First-principles data

r2SCAN+rVV10 predicts that a surface O atom (bonded to Si, and to Hf of the adsorbate; 0.1 Å above the adsorbate-free surface's top heavy atom) beside the adsorbed product of the step O-Hf(MeCp)2(OMe)* + H2O + H2O → O-Hf(MeCp)2(OH)* + MeOH + H2O (earlier: Hf(MeCp)2Me(OMe) binds at O-H and loses Me as CH4) on α-cristobalite SiO2(101) with 4.9 single silanols per nm² (coverage 0.61 per nm²) (remark: the product may have lower forms) has an O–Si bond length of 1.60 Å and a r(O_surf–Hf_ads) of 1.98 Å. HSE06 ΔSCF on r2SCAN+rVV10 geometries predicts that a surface Zn atom (bonded to 2 O, and to Ru of the adsorbate; 0.9 Å below the adsorbate-free surface's top heavy atom) beside intact adsorbed Ru(EtCp)2 on bare amorphous InGaZnO4 (coverage 0.86 per nm²) (remark: its lab check passed, but had no case like this; one small patch, and a learned potential made the glass; a bond of the surface opens) has a Zn 2p3/2 binding energy shift relative to the substrate peak of 0.45 eV. r2SCAN on HSE06 geometries gives an Y-on-Hf substitution (Y_Hf) in monoclinic HfO2 (P21/c) (charge +1, spin 1, about C1 symmetry, nucleus: O with 3 Hf at 2.05 to 2.16 Å, 2.67 Å from the atom with the most spin) (remark: a lower, rearranged state exists; in a test radical the isotropic part was over 25% off the all-electron value) a ¹⁷O hyperfine coupling (Axx + Ayy + Azz)/3 of -6.22 MHz and an anisotropic ¹⁷O hyperfine coupling constant b (A∥ = a + 2b) of -5.62 MHz. r²SCAN predicts that the Σ3 (112)[1-10] symmetric tilt grain boundary in rock-salt TiN (remark: not checked against measurements) has a grain boundary energy of 2.389 J/m^2 and an excess volume per unit area of 0.42 Å. r²SCAN gives Mn at the Mo(110)/β-Si3N4(0001) coincidence interface (one impurity atom per 1.05 nm², near-coincidence match of 15:2 surface cells, in-plane rotation 19.5°, misfit accommodated by straining Si3N4 3.6% and 1.5%) (remark: this method missed its lab check; an idealized interface, with no sites tried inside the Si3N4; the fracture surfaces are metastable) an effect of solute on work of separation, per solute atom, Rice-Wang (positive = cohesion-enhancing, negative = embrittling), Mo-side fracture surface carrying the solute of 0.05 eV and an areal change in interface separation energy caused by the solute, solute left on the Mo surface of 0.01 J/m^2. LDA predicts that dysprosium-doped ZrO2, monoclinic P21/c polymorph, 6.25% cation-site substitution, 1.56% of O sites vacant as compensation (fully relaxed, single Zr30Dy2O63 SQS) (remark: not checked against measurements; 4f levels left out) has a calculated VBM–CBM gap (counting any defect levels) of 3.56 eV. transition-state theory on HSE06-D3(BJ)//r2SCAN+rVV10 gives the reaction C2H3O2* + H* → CH4 + CO2* at a full inhibitor layer of acetic acid (bound by AcOH + NH2* → C2H3O2* + NH3; 4.3 per nm²) on amorphous Si3N4 with 4.3 NH2 and 4.3 NH per nm² (1.16 nm² cell) (remark: r2SCAN+rVV10 missed its lab check on layers' densities and losses; its edge-sharing tetrahedra may be unusually reactive; one patch of a glass that a learned potential made; the loss may only thin the layer; the slab has a lower form; with estimated vibrations) a log10 of the site-normalised net rate (s⁻¹) at 150 °C, parallel reactions not considered of -32.8, a log10 of the site-normalised net rate (s⁻¹) at 250 °C, parallel reactions not considered of -24.1, a log10 of the site-normalised net rate (s⁻¹) at 350 °C, parallel reactions not considered of -18.1 and a log10 of the site-normalised net rate (s⁻¹) at 450 °C, parallel reactions not considered of -13.7. LAK on r2SCAN geometries gives an H atom (neighbours Ga at 1.61 Å (which has 3 O), Ga at 1.76 Å (3 O); nearest O at 2.40 and 2.65 Å) at an O vacancy holding two H (charge 0; as two H on metals; the missing O was bonded to 3 Ga; nearest metals Ga at 1.6 Å, Ga at 2.0 Å, Ga at 2.1 Å, Ga at 3.5 Å and Ga at 3.5 Å) in amorphous gallium-zinc oxide (5:1 Ga:Zn) (remark: such values missed their lab check, which had only other elements; a learned potential made the glass) a C_Q(²H) of 0.094 MHz and an asymmetry parameter of the nuclear quadrupole interaction of 0.17. r2SCAN + T-matrix and Boltzmann transport predicts that an interstitial Zn atom (Zn_i) in GaP (q = +2, defect density 1×10²⁰ cm⁻³, without phonon-carrier scattering) (remark: this method missed its lab check on dopants that give free carriers; the defect's scattering is probably a little low) has a mode-averaged phonon-defect scattering rate at ν = 0.5 THz of 0.012 ns⁻¹, a mode-averaged phonon-defect scattering rate at ν = 1 THz of 0.29 ns⁻¹, a mode-averaged phonon-defect scattering rate at ν = 1.5 THz of 3.2 ns⁻¹, a mode-averaged phonon-defect scattering rate at ν = 2 THz of 42 ns⁻¹ and a mode-averaged phonon-defect scattering rate at ν = 3 THz of 76 ns⁻¹. PBEsol + a Boltzmann size-effect model gives LiBi (P4/mmm) (averaged over orientations, single crystal with fully diffuse surfaces) (remark: not checked against measurements; its bulk resistivity comes from a calculation that missed its lab check) a line resistivity at 295 K (5 nm CD, aspect ratio 1) of 33.1 μΩ cm, a line resistivity at 295 K (10 nm CD, aspect ratio 1) of 21.6 μΩ cm, a line resistivity at 295 K (20 nm CD, aspect ratio 1) of 15.9 μΩ cm and a line resistivity at 295 K (50 nm CD, aspect ratio 1) of 12.7 μΩ cm. optB88-vdW//rev-vdW-DF2 gives the dissociation step *SiH2CH2CHCH2 → *CH2CHCH2 + *SiH2 on the (100) facet of CoSi terminated by both Co and Si (remark: the same calculation in rev-vdW-DF2 missed its lab check) a forward activation barrier from the adsorbed reactant of 1.01 eV. rev-vdW-DF2 gives the reaction IrF5* → IrF4* + F* on Ir(211) (remark: this method puts whole depositions too far uphill) a ΔE of reaction with adsorbates at infinite separation of -0.74 eV.